DFT results

According to RPBE, cubic TaMnNiAl (space group F$\bar{4}$3m) (on the lattice of TaMnIrAl) has a near-Fermi-level density of states (DOS, window half-width ≈ 0.2 eV) of 0.847 states/eV per atom, an average Fermi velocity of 2.666 10⁵ m/s and a largest local magnetic moment (spin contribution) of 0.005 Bohr magnetons.

According to DFT-PBE, fcc Ca (space group Fm$\bar{3}$m) (at 2 GPa) has a near-Fermi-level density of states (DOS, window half-width ≈ 0.2 eV) of 1.244 states/eV per atom, an average Fermi velocity of 3.462 10⁵ m/s, a polarization-averaged intraband plasma energy of 3.833 eV and a product of resistivity and electron mean free path, averaged over directions of 12.24 10⁻¹⁶ Ω m².

According to RPBE, rhombohedral InGaBi$_2$ (space group R$\bar{3}$m) has a near-Fermi-level density of states (DOS, window half-width ≈ 0.2 eV) of 0.610 states/eV per atom and an average Fermi velocity of 9.344 10⁵ m/s.

At the DFT-r2SCAN level, Ti2SiGe (space group Pmmm) (at 5 GPa) shows a near-Fermi-level density of states (DOS, window half-width ≈ 0.2 eV) of 0.515 states/eV per atom.